First-principles data

Task: estimate the r2SCAN+rVV10 result for the reaction Ru(EtCp)(dmpd) → C14H19Ru* + H* (by C-H scission; Ru(EtCp)(dmpd) = (2,4-dimethylpentadienyl)(ethylcyclopentadienyl)ruthenium) at a full inhibitor layer of butanethiol (bound by BuSH → C4H9S* + ½ H2; 6.1 per nm²), less one molecule per cell, on clean Cu(111) surface (1.48 nm² supercell) (remark: not checked against measurements; an unconfirmed saddle).
Answer: TS energy relative to separated reactants 2.65 eV, activation barrier relative to the adsorbed state 3.29 eV and change in transition-state energy due to the inhibitor (inhibited − uninhibited, most favorable site on each) 2.73 eV

Q: What does HSE06-D3(BJ)//r2SCAN+rVV10 give for the reaction O-H* + GaCl3 → O-GaCl2* + HCl at a full inhibitor layer of (dimethylamino)trimethylsilane (bound by SiMe3(NMe2) + H* → SiC3H9* + C2H7N; 2.5 per nm²) on amorphous HfO2 with 6.7 OH per nm² (1.19 nm² cell) (remark: not checked against measurements; from a constrained structure, not a true saddle; one patch of a glass that a learned potential made; the top may be a constrained point on the way into the layer)?
A: The TS energy relative to separated reactants is -0.53 eV and the change in transition-state energy due to the inhibitor (inhibited − uninhibited, most favorable site on each) is 0.82 eV.

Q: What does optB88-vdW//r2SCAN+rVV10 give for the reaction [C6H6N]* + Ru(EtCp)2 → EtCp* + [C6H6N]Ru(EtCp) (Ru(EtCp)2 = bis(ethylcyclopentadienyl)ruthenium) at a full inhibitor layer of aniline (bound by aniline → C6H6N* + ½ H2; 3.5 per nm²), less one molecule per cell, on 0.50 ML O/W(110) in the (2×1) phase (3-fold hollow sites) (1.70 nm² supercell) (remark: not checked against measurements; a lower path may exist; an inhibitor lifts off the surface, over an unknown barrier; from a constrained structure, not a true saddle)?
A: The TS energy relative to separated reactants is 2.23 eV and the activation barrier relative to the adsorbed state is 3.62 eV.

Q: What does HSE06-D3(BJ)//r2SCAN+rVV10 give for the reaction O-H* + Al(iBu)3 → O-Al(iBu)2* + isobutane (Al(iBu)3 = triisobutylaluminium) at a full inhibitor layer of (dimethylamino)trimethylsilane (bound by SiMe3(NMe2) + H* → SiC3H9* + C2H7N; 2.8 per nm²), less one molecule per cell, on a-SiO$_{2}$ with an OH site density of 4.1 sites/nm² (1.45 nm² supercell) (remark: not checked against measurements; one patch of a glass that a learned potential made; the slab has a lower form)?
A: The TS energy relative to separated reactants is -0.40 eV, the activation barrier relative to the adsorbed state is 0.71 eV, the change in transition-state energy due to the inhibitor (inhibited − uninhibited, most favorable site on each) is 0.71 eV, the final-state energy with products adsorbed, relative to reactants at infinite separation is -2.78 eV and the overall reaction energy, separated reactants to separated products is -2.37 eV.

Q: What does r2SCAN+rVV10 give for the reaction MoCl5 → MoCl4* + Cl* at a full inhibitor layer of pinacolborane (bound by HBpin → BC6H12O2* + ½ H2; 2.6 per nm²) on bare Mo(110) (1.54 nm² cell) (remark: not checked against measurements; the top may be a constrained point on the way into the layer)?
A: The TS energy relative to separated reactants is -0.99 eV.

Q: What does rev-vdW-DF2//r2SCAN+rVV10 give for the reaction [C6H6N]* + CCTBA → [C6H6N]Co2(CO)5(C6H10)* + CO (CCTBA = dicobalt hexacarbonyl tert-butylacetylene) at a full inhibitor layer of aniline (bound by aniline → C6H6N* + ½ H2; 4.5 per nm²) on pristine (100) surface of TiN (1.78 nm² supercell) (remark: not checked against measurements; from a constrained structure, not a true saddle)?
A: The TS energy relative to separated reactants is 5.47 eV and the activation barrier relative to the adsorbed state is 6.01 eV.

Task: estimate the optB88-vdW//r2SCAN+rVV10 result for the reaction Hf(NO3)4 → HfN4O12* (with its ring open) at a full inhibitor layer of acetylacetone (enol) (bound by Hacac → C5H7O2* + ½ H2; 2.5 per nm²), less one molecule per cell, on clean Ru(0001) surface (1.57 nm² supercell) (remark: not checked against measurements; other bonds change too; the true top may be higher).
Answer: TS energy relative to separated reactants -4.48 eV

Q: What does rev-vdW-DF2//r2SCAN+rVV10 give for the reaction N-H* + HfCl4 → N-HfCl3* + HCl at a full inhibitor layer of pinacolborane (bound by HBpin + H* → BC6H12O2* + H2; 1.7 per nm²) on amorphous Si3N4 with 4.3 NH2 and 4.3 NH per nm² (1.16 nm² cell) (remark: not checked against measurements; an unconfirmed saddle; its edge-sharing tetrahedra may be unusually reactive; one patch of a glass that a learned potential made; the slab has a lower form)?
A: The TS energy relative to separated reactants is -0.14 eV, the activation barrier relative to the adsorbed state is 1.16 eV and the change in transition-state energy due to the inhibitor (inhibited − uninhibited, most favorable site on each) is 0.93 eV.